Computed values

A neutral aluminum vacancy in In₂AlAs₃ (space group I4̄m2) (30 atoms/cell) was studied in optB88-vdW, where its calculated maximum gap around the Fermi energy equals 0.405 eV and its calculated HOMO-LUMO energy gap ΔEHL equals 0.000 eV.
Within HSE06@PBE, a nitrogen-for-oxygen substitution in NaO₄I (space group C2/c) (on 1 of 16 sublattice sites) is found to have a calculated maximum gap around the Fermi energy of 2.556 eV, a calculated HOMO-LUMO energy gap ΔEHL of 2.556 eV, a total spin moment ms of the cell of 1 μ_B and a maximum local spin moment of 0.297 μ_B.